formula & space group & theory & mean distance from the Ni site to its 10 nearest neighbours [Å] \\
\hline
CoNi3GeSi3 & Pm & DFT-PBE & 2.519 \\
NiPdSi2 & P21/m & DFT-PBE & 2.554 \\
ordered CoNiGe0.5Si1.5 & Pm & DFT-PBEsol & 2.507 \\